With r²SCAN, we obtain for FeNi$_{5}$Pt$_{2}$ (space group I4/mmm) a reflectance (450 nm) of 65 %, a reflectance (550 nm) of 70 %, a reflectance (633 nm) of 71 % and a reflectance (650 nm) of 71 %.
With r²SCAN, we obtain for K2Ir(NH3)Cl5 (space group Pnma) a quadrupole coupling size (N) of 1.03 MHz and a highest NQR line (N) of 0.793 MHz.
Calculations on BiCs$_{4}$Na$_{2}$Sb (space group P$\bar{6}$m2) with r2SCAN+rVV10 yield a hole mass (in the ab plane) of 3.2 m_e and a hole mass (along c) of 3.8 m_e.
Calculations on NdBr3 (space group Cmcm) with r2SCAN+rVV10 (remark: 4f levels left out) yield a gap slope with pressure of -138 meV/GPa, a computed gap slope with log volume of 3.01 eV, a computed least direct gap slope with log volume of 1.65 eV and a hydrostatic bulk modulus of 21.9 GPa.
With HSE06, we obtain for K2GeSeS2 (space group P-1) a computed least direct gap of 3.26 eV and a computed band gap with spin-orbit coupling of 3.24 eV.
Calculations on Co$_{12}$P$_{7}$Zn$_{2}$ (space group P$\bar{6}$) with r²SCAN yield a formation energy of -0.38 eV/atom.
With r²SCAN, we obtain for AgCu$_{10}$La (space group Pmmm) a mean Bader charge (La) of 1.49 e, a mean Bader charge (Cu) of -0.15 e and a mean Bader charge (Ag) of 0.05 e.
Calculations on LiBaLuO3 (space group Cmcm) with HSE06 yield a computed band gap of 4.39 eV.
With r²SCAN, we obtain for Al$_{2}$Ho$_{3}$Ni$_{6}$ (space group Im$\bar{3}$m) a reflectance (450 nm) of 52 %, a reflectance (550 nm) of 65 %, a reflectance (633 nm) of 69 % and a reflectance (650 nm) of 67 %.
With r²SCAN, we obtain for RbRh$_{5}$S$_{8}$ (space group C2/m) an electrons per atom (filled shells, Rb 4p) of 6.0, a band centre from the valence band top (filled shells, Rb 4p) of -11.55 eV, an electrons per atom (filled shells, Rh 4d) of 7.8, a band centre from the valence band top (filled shells, Rh 4d) of -2.79 eV, an electrons per atom (filled shells, S 3p) of 4.4 and a band centre from the valence band top (filled shells, S 3p) of -3.82 eV.
With r²SCAN, we obtain for PSY (space group Pnma) an electron density of states mass of 1.1 m_e, an effective density of conduction states at 300 K of 2.8e+19 per cm³, a distance to the next conduction band of 0.00 eV, a hole mass of 1.2 m_e, a hole density of states mass of 2.1 m_e and an effective density of valence states at 300 K of 7.8e+19 per cm³.
Calculations on Pd7As2Se2 (space group C2/m) with r²SCAN yield a nearest neighbours (Pd–Se) of 2.39 Å and a nearest neighbours (Pd–As) of 2.43 Å.
With r²SCAN, we obtain for Eu(TeO3)Cl (space group Pnma) a formation energy of -2.03 eV/atom.
Calculations on CoO$_{2}$Rb$_{5}$Se (space group P4/mmm) with HSE06 yield a computed least direct gap of 2.17 eV.
Calculations on AgAl$_{4}$Ga$_{3}$ (space group Imm2) with r²SCAN yield a nearest neighbours (Ag–Al) of 2.66 Å and a nearest neighbours (Ga–Al) of 2.72 Å.
With r2SCAN+rVV10, we obtain for Dy$_{6}$FeTe$_{2}$ (space group P$\bar{6}$2m) a reflectance (450 nm) of 39 %, a reflectance (550 nm) of 50 %, a reflectance (633 nm) of 46 % and a reflectance (650 nm) of 47 %.